DFT results

compound; symmetry; case; theory; remark; result
Ba2PdAg3Ga4; P-4m2; -; MS1; -; density of states within about 0.2 eV of the Fermi energy 0.537 states/eV per atom
CdAl4Sb4O; R3m; -; r2SCAN meta-GGA; -; calculated Eg 0.25 eV
Sn2Ge3Se2Te3; #44; +3% uniaxial strain along [001]; r2SCAN meta-GGA; doubtful: the gap is so narrow that the bands may be crossed or inverted; calculated direct gap Eg,dir 0.154 eV
MgZrTe2; #194; -; r2SCAN meta-GGA; -; atomic volume 25.3 Å3/atom
BaRu2Ga5; #71; +0.5% biaxial strain in the (001) plane; r2SCAN meta-GGA; -; maximum first-shell Ga–neighbour separation r_max 3.256 Å
Ir3Fe; #194; -; DFT (PBEsol); not the ground state; atomic volume 13.4 Å3/atom
Fe6MnGe; #123; -; PET-OMat-S (machine-learned potential); -; "Hill-averaged shear modulus GH 67.85 GPa; isotropic Young's modulus in the Voigt–Reuss–Hill (VRH) scheme 179.4 GPa; C11 293.5 GPa; C12 66.90 GPa; C13 149.2 GPa; C33 195.6 GPa"
Ga2B2N3As; R3m; -; DFT (PBEsol); -; atomic volume 10.6 Å3/atom
In4Al2N3Sb3; #156; at 1.5 GPa; rev-vdW-DF2; -; density of states within about 0.4 eV of the Fermi energy 0.361 states/eV per atom
Au3Ag2Zn; #65; -; OFR2; -; density of states within about 0.4 eV of the Fermi energy 0.275 states/eV per atom
FeCo2Ga3; P4/mmm; -; r2SCAN meta-GGA; doubtful: it relaxed to a cell whose proportions differ from the given one's by over 8%; "C13 106.2 GPa; C33 172.1 GPa; C44 105.3 GPa; highest spin moment of any atom 2.590 μB; VRH Poisson's ratio 0.278; isotropic aggregate VP 4.925 km/s"
TiTaCo4Ag2; #115; -; PBEsol+DMFT; -; "largest lasting magnetic moment of any d shell in the paramagnetic regime 0.288 μB; max. instantaneous d moment 1.625 μB; mass enhancement factor 1.555"